{"compound": "amorphous InGaZnO4", "system": "Ga atom (bonded to 6 O; 3.46 Å from the defect) at interstitial H (charge -1; as H on metal; nearest metals Zn at 1.6 Å, Zn at 1.7 Å, In at 3.2 Å, In at 3.2 Å and Ga at 3.3 Å)", "method": "LAK on r²SCAN geometries", "remark": "such values missed their lab check; a learned potential made the glass; usually not the lowest form at this charge", "NQCC C_Q for Ga-71 [MHz]": 8.9}